Calculated properties

We ran RPBE + transition-state theory with r²SCAN vibrations on zirconium trialuminide (#139) (D0_23 structure, 0.2 at.% excess Al) (remark: the same calculation in r2SCAN missed its lab check on diffusion in compounds; a lower path may exist) and found that its Arrhenius activation energy at 300 °C of the net-transport (not tracer) diffusivity of Zr (in the basal plane) is 3.27 eV, its log10 of the net-transport (not tracer) diffusivity of Zr in cm²/s at 100 °C (in the basal plane) is -46.4, its log10 of the net-transport (not tracer) diffusivity of Zr in cm²/s at 300 °C (in the basal plane) is -31.3 and its log10 of the net-transport (not tracer) diffusivity of Zr in cm²/s at 400 °C (in the basal plane) is -27.0.
We ran PBEsol + transition-state theory with r²SCAN vibrations on zirconium disilicide (#63) (0.2 at.% Zr-rich) (remark: the same calculation in r2SCAN missed its lab check on diffusion in compounds; a lower path may exist) and found that its Arrhenius activation energy at 300 °C of the net-transport (not tracer) diffusivity of Zr (along a) is 2.25 eV, its log10 of the net-transport (not tracer) diffusivity of Zr in cm²/s at 100 °C (along a) is -34.9, its log10 of the net-transport (not tracer) diffusivity of Zr in cm²/s at 300 °C (along a) is -24.1 and its log10 of the net-transport (not tracer) diffusivity of Zr in cm²/s at 400 °C (along a) is -21.2.
When ZrSi (Cmcm) (0.2 at.% excess Zr) is calculated with PBEsol + transition-state theory with r²SCAN vibrations (remark: the same calculation in r2SCAN missed its lab check on diffusion in compounds; a lower path may exist), the Arrhenius activation energy at 300 °C of the net-transport (not tracer) diffusivity of Zr (along a) is 4.08 eV, the log10 of the net-transport (not tracer) diffusivity of Zr in cm²/s at 100 °C (along a) is -57.7, the log10 of the net-transport (not tracer) diffusivity of Zr in cm²/s at 300 °C (along a) is -38.5 and the log10 of the net-transport (not tracer) diffusivity of Zr in cm²/s at 400 °C (along a) is -33.1.